Computed values

Crystal, System, Theory, Remark, Result
Be-substituted wurtzite ZnO (25% cation-site substitution), "(0001) film, in-plane biaxial strain -3%, a single quasi-random Zn36Be12O48 configuration", PBEsol, not checked against measurements, "ε11^S (static, ⊥ c) 8.59; static dielectric constant along c at fixed strain 10.64"
hexagonal wurtzite AlN with a cation-site Ca fraction of 4.17% and an anion-site O fraction of 4.17%, "unstressed, disorder represented by a single Al46Ca2N46O2 quasirandom cell", LDA, -, "ε11^S (static, ⊥ c) 8.18; static dielectric constant along c at fixed strain 9.92"
Sc-substituted wurtzite AlN (20.8% cation-site substitution), "unstressed, disorder represented by a single Al38Sc10N48 quasirandom cell", HSE06, -, "ε11^S (static, ⊥ c) 8.71; static dielectric constant along c at fixed strain 11.26"
Zn-Ta co-doped wurtzite AlN with 8.33% Zn and 4.17% Ta on the cation sites, "unstressed, disorder represented by a single Al42Zn4Ta2N48 quasirandom cell", HSE06, -, "ε11^S (static, ⊥ c) 8.29; static dielectric constant along c at fixed strain 9.94"
wurtzite GaN with Li on 12.5% of the cation sites and Ti on 25% of the cation sites, "stress-free, one quasi-random Ga30Ti12Li6N48 cell", PBEsol, not checked against measurements, "ε11^S (static, ⊥ c) 12.21; static dielectric constant along c at fixed strain 17.20"
Ca-Hf co-doped wurtzite GaN with 8.33% Ca and 8.33% Hf on the cation sites, "unstressed, disorder represented by a single Ga40Ca4Hf4N48 quasirandom cell", HSE06, not checked against measurements, "ε11^S (static, ⊥ c) 9.98; static dielectric constant along c at fixed strain 11.97"
La-substituted wurtzite Al0.75Sc0.25N (8.33% cation-site substitution), "(0001) film, in-plane biaxial strain +2%, a single quasi-random Al32Sc12La4N48 configuration", PBEsol, not checked against measurements, "ε11^S (static, ⊥ c) 11.72; static dielectric constant along c at fixed strain 17.41"
Be-Sn co-doped wurtzite AlN with 12.5% Be and 12.5% Sn on the cation sites, "unstressed, disorder represented by a single Al36Be6Sn6N48 quasirandom cell", PBEsol, -, "ε11^S (static, ⊥ c) 9.64; static dielectric constant along c at fixed strain 11.40"
Gd-substituted wurtzite GaN (16.7% cation-site substitution), "(0001) film, in-plane biaxial strain +2%, a single quasi-random Ga40Gd8N48 configuration", PBEsol, not checked against measurements, "ε11^S (static, ⊥ c) 12.02; static dielectric constant along c at fixed strain 14.23"
Zn-Hf co-doped wurtzite GaN with 8.33% Zn and 8.33% Hf on the cation sites, "(0001) film, in-plane biaxial strain 0%, a single quasi-random Ga40Zn4Hf4N48 configuration", LDA, not checked against measurements, "ε11^S (static, ⊥ c) 10.36; static dielectric constant along c at fixed strain 12.65"
hexagonal wurtzite Al0.75Sc0.25N with a cation-site Si fraction of 8.33% and an anion-site C fraction of 8.33%, "unstressed, disorder represented by a single Al32Sc12Si4C4N44 quasirandom cell", HSE06, -, "ε11^S (static, ⊥ c) 9.27; static dielectric constant along c at fixed strain 12.76"
B-La co-doped wurtzite AlN with 4.17% B and 4.17% La on the cation sites, "unstressed, disorder represented by a single Al44B2La2N48 quasirandom cell", LDA, -, "ε11^S (static, ⊥ c) 9.31; static dielectric constant along c at fixed strain 10.99"
hexagonal wurtzite AlN with 8.33% anion-site As doping, "variable-cell relaxation to zero stress, Al48N44As4 supercell", HSE06, -, "ε11^S (static, ⊥ c) 8.59; static dielectric constant along c at fixed strain 10.78"
wurtzite AlN with Sr on 4.17% of the cation sites and Ti on 4.17% of the cation sites, "stress-free, one quasi-random Al44Sr2Ti2N48 cell", HSE06, -, "ε11^S (static, ⊥ c) 8.41; static dielectric constant along c at fixed strain 10.70"
"AlN (wurtzite), In content 16.7% of all cation sites, In in alternate (0001) layers only", "variable-cell relaxation to zero stress, Al40In8N48 supercell", r²SCAN, -, "ε11^S (static, ⊥ c) 8.47; static dielectric constant along c at fixed strain 9.65"
Be-Sn co-doped wurtzite GaN with 25% Be and 25% Sn on the cation sites, "unstressed, disorder represented by a single Ga24Be12Sn12N48 quasirandom cell", r²SCAN, not checked against measurements, "ε11^S (static, ⊥ c) 11.60; static dielectric constant along c at fixed strain 12.89"
Be-Hf co-doped wurtzite GaN with 12.5% Be and 12.5% Hf on the cation sites, "unstressed, disorder represented by a single Ga36Be6Hf6N48 quasirandom cell", r²SCAN, not checked against measurements, "ε11^S (static, ⊥ c) 10.63; static dielectric constant along c at fixed strain 13.57"
Ca-Sn co-doped wurtzite AlN with 16.7% Ca and 16.7% Sn on the cation sites, "unstressed, disorder represented by a single Al32Ca8Sn8N48 quasirandom cell", r²SCAN, -, "ε11^S (static, ⊥ c) 9.51; static dielectric constant along c at fixed strain 11.24"
wurtzite GaN with Zn on 16.7% of the cation sites and Hf on 16.7% of the cation sites, "(0001) film at 0% biaxial strain, one quasi-random Ga32Zn8Hf8N48 cell", r²SCAN+rVV10, not checked against measurements, "ε11^S (static, ⊥ c) 10.72; static dielectric constant along c at fixed strain 13.39"
"Sc-doped wurtzite AlN with Sc on 16.7% of cation sites, filling adjacent (0001) planes one after another", "variable-cell relaxation to zero stress, Al40Sc8N48 supercell", PBEsol, -, "ε11^S (static, ⊥ c) 9.31; static dielectric constant along c at fixed strain 10.80"
Ca-Hf co-doped wurtzite AlN with 25% Ca and 25% Hf on the cation sites, "unstressed, disorder represented by a single Al24Ca12Hf12N48 quasirandom cell", r²SCAN, -, "ε11^S (static, ⊥ c) 10.38; static dielectric constant along c at fixed strain 13.94"
La-substituted wurtzite Al0.83Sc0.17N (12.5% cation-site substitution), "unstressed, disorder represented by a single Al34Sc8La6N48 quasirandom cell", HSE06, -, "ε11^S (static, ⊥ c) 10.98; static dielectric constant along c at fixed strain 14.46"
Y-substituted wurtzite Al0.67Sc0.33N (8.33% cation-site substitution), "(0001) film, in-plane biaxial strain -3%, a single quasi-random Al28Sc16Y4N48 configuration", LDA, not checked against measurements, "ε11^S (static, ⊥ c) 10.42; static dielectric constant along c at fixed strain 13.05"
Zn-Ta co-doped wurtzite GaN with 8.33% Zn and 4.17% Ta on the cation sites, "unstressed, disorder represented by a single Ga42Zn4Ta2N48 quasirandom cell", r²SCAN+rVV10, not checked against measurements, "ε11^S (static, ⊥ c) 10.06; static dielectric constant along c at fixed strain 11.17"
Er-substituted wurtzite AlN (16.7% cation-site substitution), "unstressed, disorder represented by a single Al40Er8N48 quasirandom cell", r²SCAN+rVV10, -, "ε11^S (static, ⊥ c) 8.87; static dielectric constant along c at fixed strain 11.01"
Mg-Hf co-doped wurtzite GaN with 16.7% Mg and 16.7% Hf on the cation sites, "(0001) film, in-plane biaxial strain -2%, a single quasi-random Ga32Mg8Hf8N48 configuration", PBEsol, not checked against measurements, "ε11^S (static, ⊥ c) 10.46; static dielectric constant along c at fixed strain 12.16"
Ca-Si co-doped wurtzite GaN with 16.7% Ca and 16.7% Si on the cation sites, "(0001) film, in-plane biaxial strain +2%, a single quasi-random Ga32Ca8Si8N48 configuration", r²SCAN, not checked against measurements, "ε11^S (static, ⊥ c) 11.61; static dielectric constant along c at fixed strain 12.04"
Sb-substituted wurtzite GaN (4.17% cation-site substitution), "unstressed, disorder represented by a single Ga46Sb2N48 quasirandom cell", HSE06, not checked against measurements, "ε11^S (static, ⊥ c) 10.59; static dielectric constant along c at fixed strain 11.89"
wurtzite GaN with Sc on 16.7% of the cation sites, "(0001) film at -1% biaxial strain, one quasi-random Ga40Sc8N48 cell", LDA, not checked against measurements, "ε11^S (static, ⊥ c) 10.15; static dielectric constant along c at fixed strain 11.61"
Ca-substituted wurtzite ZnS (16.7% cation-site substitution), "unstressed, disorder represented by a single Zn40Ca8S48 quasirandom cell", r²SCAN+rVV10, not checked against measurements, "ε11^S (static, ⊥ c) 8.38; static dielectric constant along c at fixed strain 9.58; high-frequency dielectric constant perpendicular to the c axis 5.15; high-frequency dielectric constant parallel to the c axis 5.23"
Mg-Zr co-doped wurtzite GaN with 8.33% Mg and 8.33% Zr on the cation sites, "(0001) film, in-plane biaxial strain -2%, a single quasi-random Ga40Mg4Zr4N48 configuration", LDA, not checked against measurements, "ε11^S (static, ⊥ c) 10.00; static dielectric constant along c at fixed strain 12.03"
Ca-Zr co-doped wurtzite AlN with 25% Ca and 25% Zr on the cation sites, "unstressed, disorder represented by a single Al24Ca12Zr12N48 quasirandom cell", LDA, -, "ε11^S (static, ⊥ c) 11.92; static dielectric constant along c at fixed strain 18.12"